First-principles data

When Hf2Zr2S3O3 (space group Cm) is calculated with r2SCAN, the density is 7.156 g/cm³, the mean distance to the nearest neighbour is 2.277 Å, the lattice constant a is 5.898 Å, the lattice constant b is 9.883 Å, the lattice constant c is 5.791 Å and the β of the conventional cell is 110.0 °.

We ran HSE06 on CuZnGaS₃ (space group Cm) and found that its density is 4.220 g/cm³, its mean distance to the nearest neighbour is 2.286 Å, its lattice constant a is 6.590 Å, its lattice constant b is 11.38 Å, its lattice constant c is 6.585 Å and its β of the conventional cell is 109.9 °.

When YLu₇C₃N (space group Cm) is calculated with r2SCAN, the density is 9.312 g/cm³, the mean distance to the nearest neighbour is 2.394 Å, the lattice constant a is 12.06 Å, the lattice constant b is 6.958 Å, the lattice constant c is 7.051 Å and the β of the conventional cell is 124.7 °.

When Ta10Nb2Ru3 (space group Cm) is calculated with r2SCAN, the density is 15.03 g/cm³, the mean distance to the nearest neighbour is 2.759 Å, the lattice constant a is 7.909 Å, the lattice constant b is 13.69 Å, the lattice constant c is 5.381 Å and the β of the conventional cell is 119.4 °.

We ran r2SCAN on Ba₂CuO₂IBr (space group I4mm) and found that its density is 5.654 g/cm³, its mean distance to the nearest neighbour is 2.633 Å and its mean distance from I to its 5 nearest neighbours is 3.526 Å.

We ran PBEsol on MgCdZnSeS₂ (space group C2) and found that its density is 4.125 g/cm³, its mean distance to the nearest neighbour is 2.424 Å, its lattice constant a is 5.688 Å, its lattice constant b is 17.17 Å, its lattice constant c is 5.690 Å and its β of the conventional cell is 90.13 °.

We ran r2SCAN on MgYPd5As2 (space group P4/mmm) and found that its density is 8.655 g/cm³, its mean distance to the nearest neighbour is 2.608 Å, its lattice constant a is 4.193 Å, its lattice constant c is 8.676 Å and its mean distance from As to its 5 nearest neighbours is 2.443 Å.

We ran r2SCAN on Cs₂GeBr₄ClI (space group I4mm) and found that its density is 4.149 g/cm³, its mean distance to the nearest neighbour is 2.789 Å, its lattice constant a is 7.819 Å, its lattice constant c is 10.74 Å, its mean distance from Cl to its nearest neighbour is 2.300 Å and its mean distance from Br to its nearest neighbour is 2.514 Å.

We ran r2SCAN on Cs₂RbI₃Br₆ (space group C2/m) and found that its density is 4.201 g/cm³, its mean distance to the nearest neighbour is 2.976 Å, its lattice constant a is 17.71 Å, its lattice constant b is 6.534 Å, its lattice constant c is 8.682 Å and its β of the conventional cell is 107.6 °.

We ran PBEsol on AgAu₃Al₄S₂Te₆ (space group P1) and found that its density is 6.263 g/cm³, its mean distance to the nearest neighbour is 2.471 Å, its lattice constant a is 7.073 Å, its lattice constant b is 7.202 Å, its lattice constant c is 8.827 Å and its mean distance from Ag to its 4 nearest neighbours is 2.723 Å.

We ran r²SCAN+D3(BJ) on Ta₃NbS₈ (space group R3m) and found that its density is 6.347 g/cm³, its mean distance to the nearest neighbour is 2.462 Å, its lattice constant a is 6.654 Å, its lattice constant c is 18.26 Å, its mean distance from Ta to its 6 nearest neighbours is 2.468 Å and its mean distance from Nb to its 6 nearest neighbours is 2.470 Å.

We ran PBEsol on ScAl₂In₃N₆ (space group P31m) and found that its density is 5.414 g/cm³, its mean distance to the nearest neighbour is 1.984 Å, its lattice constant a is 5.863 Å, its lattice constant c is 5.433 Å, its mean distance from Al to its 4 nearest neighbours is 1.935 Å and its mean distance from Sc to its 4 nearest neighbours is 2.143 Å.